1. VMo2ZrS8 in Pmm2, Te_S (next to 2 Mo and 1 V), 1 in every 16 substituted: MS-B86bl mean density of states in a window of roughly ±0.4 eV centred on EF 0.513 states/eV per atom
2. CsCl-type CoSi, Mg_Co, 1 in every 16 substituted: DFT-PBEsol mean density of states in a window of roughly ±0.4 eV centred on EF 0.711 states/eV per atom, near-EF spin polarization -24.01 %, net spin magnetization integrated over the cell 5.301 μB, largest local magnetic moment (spin contribution) 0.510 μB
3. CuAuRh2Mg4 in R-3m, V_Rh[0], 32 atoms/cell: HSEsol mean density of states in a window of roughly ±0.4 eV centred on EF 0.326 states/eV per atom
4. AlZnMg6 in P-6m2, V_Al[0], 48 atoms/cell: DFT-PBEsol (remark: doubtful) mean density of states in a window of roughly ±0.4 eV centred on EF 0.361 states/eV per atom
5. Mn3CrS6 in R-3: DFT-r2SCAN mean density of states in a window of roughly ±0.4 eV centred on EF 0.384 states/eV per atom, near-EF spin polarization 95.35 %, largest local magnetic moment (spin contribution) 4.121 μB
6. Ba3Zn2Sn2 in C2/m, Cs substituting for Ba (8-fold site), 1 in 12: DFT-HSE06 mean density of states in a window of roughly ±0.4 eV centred on EF 0.419 states/eV per atom
7. Nb3In in Pm-3n, Ti substituting for Nb, 1 in 24: r²SCAN+SOC (remark: doubtful: the cells may differ in a second way, such as a distortion that only some of them made, so their differences needn't come from the stated change) mean density of states in a window of roughly ±0.4 eV centred on EF 1.163 states/eV per atom
8. Ga2Ni2Ca in Fmmm: r²SCAN-L mean density of states in a window of roughly ±0.4 eV centred on EF 0.592 states/eV per atom
9. BaCaLa in P4/nmm, neutral La vacancy, 24-atom cell: DFT-PBEsol mean density of states in a window of roughly ±0.4 eV centred on EF 1.518 states/eV per atom
10. Pd12CuIn3 in P4/mmm, Cd substituting for Pd (site 1 of 5), 1 in 24: r²SCAN+SOC mean density of states in a window of roughly ±0.4 eV centred on EF 0.665 states/eV per atom
11. ordered Ba0.75Ca0.25 in C2/m, Sr_Ca, 1 in every 8 substituted: HISS mean density of states in a window of roughly ±0.4 eV centred on EF 1.391 states/eV per atom
12. SnPt2Sr5 in I4/mcm, Ca_Sr (3-fold site), 5% Ca doping: r²SCAN+SOC mean density of states in a window of roughly ±0.4 eV centred on EF 0.537 states/eV per atom
13. Ru3Sr2BaO9 in R3m: MS1 mean density of states in a window of roughly ±0.4 eV centred on EF 0.579 states/eV per atom
14. Al2CuYb in C2/m, Zr_Yb (20-fold site), 1 in every 9 substituted: DFT-r2SCAN (remark: doubtful: two programs disagree under PBEsol) mean density of states in a window of roughly ±0.4 eV centred on EF 2.262 states/eV per atom
15. PdTa2S6 in C2/m, Ru_Ta, 1 in every 6 substituted: r²SCAN+D3(BJ)+SOC mean density of states in a window of roughly ±0.4 eV centred on EF 0.173 states/eV per atom
16. Ni3PdSe6 in R3, Pd_Ni[0] (site 3 of 3), 30 atoms/cell: BEEF-vdW mean density of states in a window of roughly ±0.4 eV centred on EF 0.577 states/eV per atom
17. MgSc2CSn in P2/m, Ca substituting for Mg, 1 in 6: DFT-PBEsol mean density of states in a window of roughly ±0.4 eV centred on EF 0.206 states/eV per atom
18. AlCr3Nb2 in R-3m, Cd_Al, 1 in every 4 substituted: DFT (LDA) mean density of states in a window of roughly ±0.4 eV centred on EF 0.717 states/eV per atom
19. Ga5AgCa2 in Cmcm: HISS mean density of states in a window of roughly ±0.4 eV centred on EF 0.246 states/eV per atom
20. Sb3AsTe3 in C2/m, V_Sb[0] (site 1 of 3), 42 atoms/cell: rVV10 mean density of states in a window of roughly ±0.4 eV centred on EF 0.268 states/eV per atom
21. Au3Cu7Ga4 in P-1, neutral Au-on-Ga antisite (next to 4 Au and 6 Cu), 28-atom cell: DFT-HSE06 mean density of states in a window of roughly ±0.4 eV centred on EF 0.237 states/eV per atom
22. Zn3Rh2La in P6/mmm, V_Rh[0], 36 atoms/cell: DFT-r2SCAN mean density of states in a window of roughly ±0.4 eV centred on EF 0.501 states/eV per atom
23. Pt3SnZrSe10 in P3m1: GFN1-xTB (tight binding) (remark: doubtful: it relaxed to a cell whose proportions differ from the given one's by over 8%) mean density of states in a window of roughly ±0.4 eV centred on EF 0.541 states/eV per atom
24. BiIn in P4/nmm, S_Bi, 1 in every 16 substituted: DFT-r2SCAN (remark: doubtful: it relaxed to a cell whose proportions differ from the given one's by over 8%) mean density of states in a window of roughly ±0.4 eV centred on EF 0.282 states/eV per atom
25. Nb5Si3 in Fmmm, Mn_Si (site 2 of 3), 1 in every 12 substituted: HISS mean density of states in a window of roughly ±0.4 eV centred on EF 0.263 states/eV per atom, near-EF spin polarization -6.33 %, net spin magnetization integrated over the cell 4.436 μB, largest local magnetic moment (spin contribution) 3.988 μB
26. BiSn3Cu4Ni6 in Cm, Sb_Sn (8-fold site), 1 in every 9 substituted: DFT-PBEsol mean density of states in a window of roughly ±0.4 eV centred on EF 0.551 states/eV per atom
27. PdHfSi in P2_1/m, V_Si[0] (next to 6 Hf and 3 Pd), 36 atoms/cell: DFT-PBEsol mean density of states in a window of roughly ±0.4 eV centred on EF 0.382 states/eV per atom
28. Ti4C2PSe in P-6m2, neutral Ti vacancy (site 1 of 2), 32-atom cell: DFT-HSE06 mean density of states in a window of roughly ±0.4 eV centred on EF 0.326 states/eV per atom
29. Y2Nb16C9 in C2/m, middle pair: DFT-PBEsol mean density of states in a window of roughly ±0.4 eV centred on EF 0.634 states/eV per atom
30. InZn2Y2 in P4/mbm, Zn_In[0], 30 atoms/cell: r²SCAN+SOC mean density of states in a window of roughly ±0.4 eV centred on EF 0.696 states/eV per atom
31. Al3Cu2Ni3 in P-1: DFT-HSE06 mean density of states in a window of roughly ±0.4 eV centred on EF 0.303 states/eV per atom
32. WCs2OBr5 in I4mm: DFT (LDA) (remark: doubtful: the average over energy may be far from the value at the Fermi level itself, and can even change the other way) mean density of states in a window of roughly ±0.4 eV centred on EF 0.282 states/eV per atom